PET-OMat-S (machine-learned potential) gives NiPd₂Fe₃ in Imma (ε_biax = +1.6% in the (001) plane) an E(ε) − E(0) of 3.914 meV atom⁻¹ and a mean biaxial stress (tension positive) of 2.916 GPa.

SevenNet-0 (machine-learned potential) gives MoMg₃N₄ in Pmn2₁ (ε_biax = +0.75% in the (010) plane) an E(ε) − E(0) of 0.670 meV atom⁻¹ and a mean biaxial stress (tension positive) of 1.093 GPa.

DFT-r2SCAN predicts that CuRhMg₂O₆ in R3 (uniaxial [112̄0] strain of +3%) has an E(ε) − E(0) of 5.309 meV atom⁻¹ and a tension-positive uniaxial stress of 5.857 GPa.

SevenNet-0 (machine-learned potential) predicts that MnTiO₄ in P2₁/c (ε_biax = -2% in the (001) plane) has an E(ε) − E(0) of 7.307 meV atom⁻¹ and a mean biaxial stress (tension positive) of -5.876 GPa.

DFT-PBEsol predicts that SrBaO₂ in P6̄m2 (uniaxial [112̄0] strain of -2%) has an E(ε) − E(0) of 2.447 meV atom⁻¹ and a tension-positive uniaxial stress of -2.076 GPa.

rev-vdW-DF2 gives Bi₃SbS₂Te₄ in R3m (ε_biax = -3.6% in the (0001) plane) an E(ε) − E(0) of 19.80 meV atom⁻¹ and a mean biaxial stress (tension positive) of -2.937 GPa.

SG4 predicts that Ti₂Ba₃O₇ in Imm2 (ε_biax = -3% in the (010) plane) has an E(ε) − E(0) of 21.81 meV atom⁻¹ and a mean biaxial stress (tension positive) of -9.047 GPa.

PET-OMAD-S (machine-learned potential) predicts that Zn₃Mg₃S₅Se in P1 (+2.4% [100] uniaxial strain, lateral dimensions fixed) has an E(ε) − E(0) of 3.492 meV atom⁻¹ and a tension-positive uniaxial stress of 2.176 GPa.

PET-MAD-S 1.6 (machine-learned potential) predicts that InAl₂B₂BiSb₄ in Imm2 ([001], [100] shear strain component = +1.5%) has an E(ε) − E(0) of 0.836 meV atom⁻¹ and a tangential stress of 0.701 GPa.

r2SCAN+D3(BJ)-ATM gives tetragonal silicon disulfide ([110], [001] shear strain component = +3.6%) an E(ε) − E(0) of 3.541 meV atom⁻¹ and a tangential stress of 1.451 GPa.

PET-MAD-S 1.6 (machine-learned potential) gives 21R-SiC in R3m (-3% uniaxial strain along [1-100], other dimensions held) an E(ε) − E(0) of 13.68 meV atom⁻¹ and a tension-positive uniaxial stress of -14.43 GPa.

DFT (LDA) predicts that a free-standing 2D crystal of zirconium triselenide (ZrSe₃) (under an in-plane biaxial strain of +4.8%) has an E(ε) − E(0) of 36.09 meV atom⁻¹ and a mean normal membrane stress (tension positive) of 4.680 N/m.

DFT-PBEsol gives Mo₁₅Ta in Pm3̄m (under biaxial strain of +1.5% in the (001) plane, other dimensions fixed) (remark: doubtful) an E(ε) − E(0) of 13.68 meV atom⁻¹.

GFN1-xTB (tight binding) gives Al₄GaP₂As₃ in R3m ([112̄0], [0001] shear strain component = +1.8%) an E(ε) − E(0) of 0.595 meV atom⁻¹ and a tangential stress of 0.486 GPa.

PET-MAD-S 1.6 (machine-learned potential) gives AlB2-type tantalum diboride in P6/mmm (uniaxial [112̄0] strain of +2.4%) an E(ε) − E(0) of 6.688 meV atom⁻¹ and a tension-positive uniaxial stress of 9.733 GPa.

PET-MAD-S 1.6 (machine-learned potential) gives BiAg₆Au₂ in Immm ([100], [001] shear strain component = +1.5%) an E(ε) − E(0) of 0.352 meV atom⁻¹ and a tangential stress of 0.400 GPa.

MACE-MPA-0 (machine-learned potential) predicts that hafnium silicate (HfSiO₄) in F4̄3m (uniaxial [110] strain of +1.2%) has an E(ε) − E(0) of 0.649 meV atom⁻¹ and a tension-positive uniaxial stress of 0.751 GPa.

DFT-r2SCAN predicts that TiSiGe in Fdd2 (uniaxial [100] strain of +2%) (remark: doubtful) has an E(ε) − E(0) of 4.043 meV atom⁻¹.

PET-OMAD-S (machine-learned potential) gives Mg2Ni2Si3 in C2/m (+2% uniaxial strain along [100]) an E(ε) − E(0) of 2.759 meV atom⁻¹ and a tension-positive uniaxial stress of 3.057 GPa.

PET-OMat-S (machine-learned potential) gives GaAlCu₃NiHf₂ in P3m1 (ε_biax = +2.25% in the (0001) plane) an E(ε) − E(0) of 11.95 meV atom⁻¹ and a mean biaxial stress (tension positive) of 5.567 GPa.

PET-OMat-S (machine-learned potential) gives CuAu-ordered Ga₂PAs (ε_biax = -1% in the (001) plane) an E(ε) − E(0) of 1.588 meV atom⁻¹ and a mean biaxial stress (tension positive) of -1.165 GPa.

PET-OMAD-S (machine-learned potential) predicts that ScY₃O₆ in R3̄ (ε_biax = +0.75% in the (101̄0) plane) has an E(ε) − E(0) of 1.234 meV atom⁻¹ and a mean biaxial stress (tension positive) of 1.908 GPa.

rVV10 predicts that carbonyl sulfide (COS) in R3m (under biaxial strain of +2% in the (101̄0) plane, other dimensions fixed) has an E(ε) − E(0) of 1.175 meV atom⁻¹ and a mean biaxial stress (tension positive) of 0.424 GPa.

SevenNet-l3i5 (machine-learned potential) gives CsCl-type CoSi in Pm-3m (+1.6% uniaxial strain along [001], other dimensions held) an E(ε) − E(0) of 1.372 meV atom⁻¹ and a tension-positive uniaxial stress of 2.495 GPa.